First-principles data

Compound & Symmetry & System & Method & Remark & Result \\
\hline
gaseous BCl2(OSiMe3)⁻ & - & doublet, anion of: dichloro(trimethylsiloxy)borane & ωB97X-D3(BJ) & the ion is at best metastable & smallest boron–chlorine internuclear separation (central atom to ligand) 1.898 angstrom; maximum centre-to-ligand B–Cl distance 1.913 angstrom; distance between the boron and oxygen atoms 1.408 angstrom; θ(Cl–B–Cl) 109 deg; θ(Cl–B–O) 112 deg \\
Cu$_{2}$O(100) with a bridging OH density of 5.6 nm⁻², as a model of the native oxide on Cu & - & reaction O-H* + HfCp2Me2 → O-Hf(C5H5)2Me* + CH4 (HfCp2Me2 = bis(cyclopentadienyl)dimethylhafnium), 10 Pa gas pressure, 1.43 nm² cell & transition-state theory on optB88-vdW//r2SCAN+rVV10 & not checked against measurements & −k$_{B}$ d ln k$_{des}$/d(1/T) of the gaseous product at 250 °C 0.14 eV; log10 of the desorption rate constant of the gaseous product in s⁻¹ at 250 °C 12.2 \\
Al$_{2}$Ti & Cmmm, no. 65 & randomly located titanium vacancy defects (V_Ti), 6.2 defects per 100 lattice sites, i.e. 19% of the Ti sublattice & DFT (PBEsol) & - & N(E$_{F}$) 0.51 states/(eV atom) \\
gas-phase dissociative ionization e⁻ + BMeI → BI + CH3⁺ + 2 e⁻ & - & - & ωB97M-V//ωB97X-D3(BJ) & not checked against measurements & thermochemical threshold at 0 K 12.71 eV \\
CoSi$_{2}$ & Fm-3m, no. 225 & freestanding 0.75-nm-thick (110)-oriented thin film, slab of 4 atomic layers, ordered Cl adlayer (5 atoms/nm²) on the top surface, 300 K, transport along [001] & DFT (r2SCAN) & not checked against measurements & ballistic-limit G/W (chemical potential shift Δμ = -0.2 eV) 4.23 G₀/nm; ballistic-limit G/W (chemical potential shift Δμ = -0.1 eV) 4.28 G₀/nm; ballistic-limit G/W (chemical potential shift Δμ = +0.1 eV) 3.36 G₀/nm; ballistic-limit G/W (chemical potential shift Δμ = +0.2 eV) 3.28 G₀/nm \\
4H-SiC & - & defect pair of a B-on-C substitution and O in an interstitial position (B$_{C}$–O$_{i}$), 4H polytype, charge 0, spin 1/2, on the hexagonal site of C, about Cs symmetry, nucleus: Si with 1 O at 1.63 Å and 3 C at 1.85 Å, 2.68 Å from the atom with the most spin & hybrid DFT (HSE06) & this charge is never the stable one; the isotropic part lacks core polarization & ²⁹Si HFC A$_{xx}$ (principal value of smallest magnitude) -53.3 MHz; intermediate-magnitude principal value of the ²⁹Si hyperfine tensor -53.5 MHz; largest-magnitude principal value of the ²⁹Si hyperfine tensor -68.7 MHz \\
CoAl & Pm-3m & free-standing 0.93 nm diameter [110] nanowire, 24 atoms per repeat, as Al12Co12 & r2SCAN on rescaled PBEsol geometries & not checked against measurements & excess energy with respect to bulk at 0 K 0.831 eV per atom; excess energy per unit nominal surface area at 0 K 2.75 J/m^2 \\
gas-phase reaction SnH3(nPr) → SnH2 + C3H8 & - & - & transition-state theory on r2SCAN-D4//PBE0-D3(BJ) & not checked against measurements & log10 of the HPL rate constant k∞ in s⁻¹ at 200 °C -8.9; log10 of the HPL rate constant k∞ in s⁻¹ at 300 °C -5.0; log10 of the HPL rate constant k∞ in s⁻¹ at 400 °C -2.2 \\
diamond-cubic Ge & Fd-3m & As on Ge's site next to interstitial H, at the measured lattice, charge 0 & DFT (r2SCAN) & - & Bader charge of one Ge atom 0.7 Å from the defect center 0.27 e; average Bader charge of 3 Ge atoms 2.6 Å from the defect center 0.01 e; q$_{Bader}$(Ge) at 4.0 Å from the defect centre (mean of 3 atoms, lower-valued of 2 distinct sets there) 0.04 e; mean net Bader charge of 3 germanium atoms located 4.0 Å from the center of the defect (algebraically higher of 2 site types there) 0.11 e; average Bader charge of 4 Ge atoms 4.7 Å from the defect center 0.01 e; Bader charge of one Ge atom 6.2 Å from the defect center -0.01 e \\
clean Al(100) surface after uptake of 9.4 H atoms/nm² & - & removal of one surface atom as Al(g), surface area of 1.27 nm² per cell & r2SCAN+rVV10 & not checked against measurements; an upper bound & E$_{removal}$ (easiest site found, any ligands from the surface) 4.50 eV \\
BHF2 adsorbed on Mo(111) & - & - & detailed balance with unit sticking on RPBE//rev-vdW-DF2 & the same calculation in rev-vdW-DF2 missed its lab check on binding energies & log10 k$_{des}$ (s⁻¹) at 200 °C 10.5; log10 k$_{des}$ (s⁻¹) at 300 °C 11.6; log10 k$_{des}$ (s⁻¹) at 400 °C 12.3 \\
bare Ru(0001) & - & reaction CCTBA → C12H9Co2O6* + H* (by C-H scission; CCTBA = dicobalt hexacarbonyl tert-butylacetylene), 1.01 nm² cell & RPBE//r2SCAN+rVV10 & not checked against measurements & energy of the adsorbed products relative to the separated reactants -2.97 eV \\